* Ga2SeS [R3m, rhombohedral], neutral Ga-on-S antisite, simulation box of 28 atoms: r2SCAN+D3(BJ) calculated largest eigenvalue gap in the neighborhood of the Fermi level 0.888 eV, calculated HOMO-LUMO gap 0.000 eV
* MgHfZrAg intermetallic [P4mm, tetragonal], (110) surface plane, slab thickness = 4.5 Å: GGA-PBEsol calculated VBM–CBM gap 0.00 eV
* Sc2Cu2Sn intermetallic [P4/mbm, tetragonal]: GGA-PBEsol elastic constant C33 127.8 GPa, elastic constant C44 68.93 GPa, ν (Hill average) 0.268, polycrystalline longitudinal sound velocity 5.170 km s⁻¹, S-wave velocity of the polycrystalline material 2.909 km s⁻¹, elastic Debye temperature θD 372.0 K
* hafnium zirconium aluminum arsenide Hf5ZrAlAs2 [Amm2, orthorhombic]: DFT-LDA DOS near EF (about ±0.4 eV) 0.425 states/eV per atom
* LaGa3Al intermetallic [I4mm, tetragonal]: PET-OMAD-S (machine-learned potential) (remark: doubtful: it relaxed to a cell whose proportions differ from the given one's by over 8%; without LO-TO splitting) ω_max(Γ) 322 cm⁻¹
* YNi3Tl2 intermetallic [Cmmm, orthorhombic]: DFT-LDA DOS near EF (about ±0.4 eV) 0.930 states/eV per atom
* Hf5S8Se2 [C2/m], sheet, 1 layer: DFT-LDA E_vac − E_VBM 6.27 eV
* La2YNi intermetallic [P4mm, tetragonal], (110) surface plane, slab thickness = 9.8 Å: r²SCAN (remark: doubtful) DOS near EF (about ±0.2 eV) 1.065 states/eV per atom
* FeMnAl2 intermetallic [P4/mmm, tetragonal]: GGA-PBEsol DOS near EF (about ±0.4 eV) 0.896 states/eV per atom, spin polarisation of the electronic states near the Fermi level -44.45 %, largest local spin magnetic moment μ_spin 2.174 Bohr magnetons
* Pt7ZnSi2 [I4/mmm], Ag substituting for Pt (11-fold site), 1 in 21: SevenNet-l3i5 (machine-learned potential) substitution energy 0.80 eV
* brownmillerite Ca2Al2O5, Pd incorporated on the Ca sublattice, doped with 25% palladium: r²SCAN net spin magnetisation per cell 2 Bohr magnetons, largest local spin magnetic moment μ_spin 1.294 Bohr magnetons
* Zr2V3W intermetallic [R-3m, rhombohedral]: MACE-MPA-0 (machine-learned potential) shear modulus (VRH average) 45.12 GPa, E_VRH 121.6 GPa, elastic constant C11 179.6 GPa, elastic constant C12 92.05 GPa, elastic constant C13 109.3 GPa, elastic constant C33 237.4 GPa
* Ca3PBr3 [Pm-3m, cubic], Cu incorporated on the Ca sublattice, doped with 16.7% copper: r²SCAN net spin magnetisation per cell 1 Bohr magnetons, largest local spin magnetic moment μ_spin 0.259 Bohr magnetons
* Ca5Bi2O2 [P4/mmm]: SCAN electron band mass 0.18 m_e
* Si2SSe3 [Cm, monoclinic], As incorporated on the Se sublattice (site 3 of 3), substituted fraction x = 1/18: rVV10 calculated HOMO-LUMO gap 0.460 eV
* sodium calcium bismuth hydride NaCa3Bi2H [Immm, orthorhombic]: r²SCAN electron band mass 0.58 m_e
* TaZn7 intermetallic [Fm-3m, cubic], Hg incorporated on the Zn sublattice (next to 12 Zn), substituted fraction x = 1/28: GGA-PBEsol substitution energy 0.37 eV
* hafnium titanium oxide HfTiO4 [Pnc2, orthorhombic], Sc incorporated on the Ti sublattice, substituted fraction x = 1/4: PET-OMat-S (machine-learned potential) substitution energy 1.04 eV
* scandium vanadium oxide Sc2V3O8 [C2/m, monoclinic], F incorporated on the O sublattice (next to 1 Sc and 2 V), substituted fraction x = 1/16: PBEsol+DMFT largest long-lived d-shell local moment in the paramagnetic state 1.890 Bohr magnetons, max. instantaneous d moment 2.142 Bohr magnetons
* WRh8 intermetallic, film with its surfaces parallel to the (110) planes, thickness ≈ 11 Å, indexed as {100} in the underlying cubic cell, Co substituted for the outermost Rh: GGA-PBEsol DOS near EF (about ±0.2 eV) 1.435 states/eV per atom, spin polarisation of the electronic states near the Fermi level -37.92 %, largest local spin magnetic moment μ_spin 1.654 Bohr magnetons
* Ag2Hg7P8Br6 [C2/m, monoclinic], Zn incorporated on the Ag sublattice, substituted fraction x = 1/4: r²SCAN calculated largest eigenvalue gap in the neighborhood of the Fermi level 0.792 eV, calculated HOMO-LUMO gap 0.000 eV
* rubidium lithium lead chloride RbLiPbCl6 [P312, trigonal], (11-20) surface plane, slab thickness = 6.6 Å: r²SCAN E_surf 0.09 J/m²
* FeCo2Pt [I-4m2], (100) surface, 5.4 Å film: BEEF-vdW workfunction 4.92 eV
* Y2SiS [I41/amd, tetragonal], neutral interstitial S, simulation box of 32 atoms: r²SCAN DOS near EF (about ±0.4 eV) 0.208 states/eV per atom